Simulation summary

Within r²SCAN, BiTlF₆ (#166) (remark: doubtful: two programs disagree under PBEsol) is found to have a long-wavelength index of refraction (isotropic average) of 1.676. Within GGA-PBEsol, AgBa₂O₂F (#166) is found to have a long-wavelength index of refraction (isotropic average) of 1.936 and a birefringence Δn (n_e − n_o) of -0.102. Within r²SCAN, Sn₂SrTe₃ (#12) (remark: doubtful) is found to have a long-wavelength index of refraction (isotropic average) of 4.347. SnHf2SiO8 (Cmmm) was studied in GGA-PBEsol, where its long-wavelength index of refraction (isotropic average) equals 2.117. TaLaCa₂O₆ (#148) was studied in GGA-PBEsol, where its long-wavelength index of refraction (isotropic average) equals 2.106 and its birefringence Δn (n_e − n_o) equals -0.004. Within GGA-PBEsol, MgBe2Se3 (Cc) is found to have a long-wavelength index of refraction (isotropic average) of 2.396. Within GGA-PBEsol, CaSrAsBr (#160) is found to have a long-wavelength index of refraction (isotropic average) of 2.486. TaTi₂LuO₈ (#119) was studied in GGA-PBEsol, where its long-wavelength index of refraction (isotropic average) equals 2.297 and its birefringence Δn (n_e − n_o) equals 0.216.